Compound & System & Functional & Remark & Result \\
\hline
amorphous Ga-Zn oxide (Ga:Zn = 5:1) & Ga atom (bonded to 6 O; 3.92 Å from the defect) at interstitial H (charge +1; as a hydroxyl; nearest metals Ga at 2.3 Å, Ga at 2.8 Å, Ga at 2.9 Å, Zn at 2.9 Å and Ga at 3.1 Å) & r2SCAN & such values missed their lab check; a learned potential made the glass & ⁷¹Ga quadrupole coupling constant (C_Q) 4.9 MHz; η$_{Q}$ 0.53 \\
amorphous In-Ga oxide (In:Ga = 1:5) & Ga atom (bonded to 5 O; 3.92 Å from the defect) at an O vacancy (charge +2; the missing O was bonded to 1 In and 2 Ga; nearest metals Ga at 2.1 Å, Ga at 2.4 Å, In at 2.5 Å, Ga at 3.6 Å and Ga at 3.6 Å) & r2SCAN & such values missed their lab check; a learned potential made the glass; includes a lasting rearrangement of the glass; the sign means little, as η is near 1 & ⁷¹Ga quadrupole coupling constant (C_Q) 13.0 MHz; η$_{Q}$ 0.92 \\
a-GaZnO (Ga:Zn = 1:1) & Ga atom (bonded to 5 O; 3.92 Å from the defect) at interstitial H (charge +1; as a hydroxyl; nearest metals Zn at 2.3 Å, Zn at 2.4 Å, Zn at 2.4 Å, Zn at 2.6 Å and Ga at 3.6 Å) & LAK on r2SCAN geometries & such values missed their lab check; a learned potential made the glass & ⁷¹Ga quadrupole coupling constant (C_Q) -17.3 MHz \\
a-GaZnO (Ga:Zn = 2:1) & Ga atom (bonded to 4 O; 3.73 Å from the defect) (the higher in coupling of 2 such) at an O vacancy holding one H (charge -1; as H on metal; the missing O was bonded to 3 Ga; nearest metals Ga at 1.6 Å, Ga at 1.7 Å, Ga at 2.2 Å, Zn at 3.3 Å and Ga at 3.5 Å) & HSE06 on r2SCAN geometries & such values missed their lab check; a learned potential made the glass; metals trap two of the electrons & ⁷¹Ga quadrupole coupling constant (C_Q) 27.5 MHz \\
a-InGaO (In:Ga = 1:2) & Ga atom (bonded to 4 O at 1.81 to 1.95 Å), defect-free, quenched sample 6 & r2SCAN with semicore states & such values missed their lab check; a learned potential made the glass & ⁷¹Ga quadrupole coupling constant (C_Q) -24.6 MHz \\
non-crystalline In–Ga–Zn oxide with [In]:[Ga]:[Zn] = 1:4:1 & Ga atom (bonded to 5 O; 3.34 Å from the defect) at an O vacancy (charge 0; the missing O was bonded to 1 In and 2 Ga; nearest metals Ga at 1.8 Å, In at 1.8 Å, Ga at 2.6 Å, Ga at 3.3 Å and Ga at 3.3 Å) & r2SCAN & such values missed their lab check; a learned potential made the glass & ⁷¹Ga quadrupole coupling constant (C_Q) 4.0 MHz; η$_{Q}$ 0.70 \\